| Formula | Space group | System | Functional | Remark | top zone-centre optical mode [cm^-1] |
|---|---|---|---|---|---|
| In₂AsN | #123 | external pressure of 2 GPa | PET-OMat-S (machine-learned potential) | without LO-TO splitting | 245 |